DFT results

1. trigonal SrHfB₂O₆ [P-31c]: DD-r2SCANH with spin-orbit coupling theoretical band gap 8.75 eV
2. ZrNbSi [Pnma]: r2SCAN meta-GGA density 6.50 g/cm³, energy above competing phases -51 meV/atom, cohesive energy 6.41 eV/atom, states at Fermi level 0.56 per eV per atom
3. orthorhombic Rb₅S₂Cl [P2₁2₁2₁]: r2SCAN+rVV10 energy of formation -1.47 eV per atom
4. tetragonal BiCaNa [P4/nmm]: r2SCAN+rVV10 energy of formation -0.71 eV per atom
5. delafossite silver chromite [R-3m]: r2SCAN+U lead of the lowest order, collinear or not, over parallel spins 4 meV per magnetic atom
6. Na2Pd3Pb4 [R-3m]: r2SCAN meta-GGA energy of formation -0.27 eV per atom
7. GdZnI5 [C2/m]: r2SCAN+rVV10 density 5.04 g/cm³, energy above competing phases 21 meV/atom, cohesive energy 3.07 eV/atom
8. tetragonal CdBiO₂I [I4mm]: r2SCAN meta-GGA energy of formation -1.12 eV per atom
9. cubic Tc₄Cu₃O₁₂ [Im-3], non-spin-polarized: r2SCAN meta-GGA energy of formation -1.32 eV per atom
10. orthorhombic VLaBa₂O₆ [Cmc2₁]: DFT (PBE) energy of formation -2.98 eV per atom
11. Hg2HfI6 [R-3]: DFT (PBE) theoretical band gap 1.96 eV
12. triclinic MgSrLi₂F₆ [P1]: HSE06, on the structure from HSE06 electronic permittivity in HSE06 1.89